DFT results

Within r2SCAN with HSE06 band edges, the Ge(110)/Al interface is found to have an electron barrier of 0.655 eV and a hole barrier of -0.00190 eV. Measurements on Al on Ge find a Schottky barrier for electrons of 0.48 eV (300 K, n-type; average where reported values spread) and a Schottky barrier for holes of 0.18 eV (interface Fermi level above valence band maximum). Within r2SCAN+rVV10 with HSE06 band edges, the P2_1/m MoTe2(001)/P6_3/mmc K3Sb(0001) interface (remark: this method failed a lab check: a barrier's change between two metals on one substrate) is found to have an electron barrier of 0.656 eV and a hole barrier of 0.213 eV. Within r2SCAN+rVV10 with HSE06 band edges, the P2_1/c Co2Al9(101)/P4_2/nmc ZrO2(101) interface (remark: this method failed a lab check: a barrier's change between two metals on one substrate) is found to have an electron barrier of 1.60 eV and a hole barrier of 4.09 eV. P63/m Nb3Se4(11-20) on P63/mmc InGaO3(0001) was studied in r2SCAN+rVV10 with HSE06 band edges (remark: this method failed a lab check: a barrier's change between two metals on one substrate), where its electron barrier equals 0.169 eV and its hole barrier equals 3.13 eV. Pm-3m FeCo(110) on Fm-3m SrF2(111), fit 2 was studied in r2SCAN+rVV10 with HSE06 band edges (remark: this method failed a lab check: a barrier's change between two metals on one substrate), where its electron barrier equals 3.15 eV and its hole barrier equals 5.92 eV. Within r2SCAN+rVV10 with HSE06 band edges, the Im-3m V(100)/Fm-3m MgO(100) interface (remark: this method failed a lab check: a barrier's change between two metals on one substrate) is found to have an electron barrier of 1.64 eV and a hole barrier of 5.05 eV. the Fm-3m TaN(100)/Fm-3m MgO(100) interface was studied in r2SCAN+rVV10 with HSE06 band edges (remark: this method failed a lab check: a barrier's change between two metals on one substrate), where its electron barrier equals 2.71 eV and its hole barrier equals 3.99 eV. Within r2SCAN+rVV10 with HSE06 band edges, Pbcn Mo2C(101) on P42/mnm MgF2(100) (remark: this method failed a lab check: a barrier's change between two metals on one substrate) is found to have an electron barrier of 2.41 eV and a hole barrier of 7.22 eV.